First-principles data

With PBEsol, we obtain for monoclinic Cu3BiSe4 [No. 12] a volume of 19.7 Å^3/atom.